{"compound": "tetragonal cesium superoxide", "space_group": "I4/mmm, No. 139", "method": "DFT-PBE", "spin moment per O atom [Bohr magnetons]": 0.32}
{"compound": "tetragonal potassium dioxide", "space_group": "I4/mmm, No. 139", "method": "rVV10", "spin moment per O atom [Bohr magnetons]": 0.33}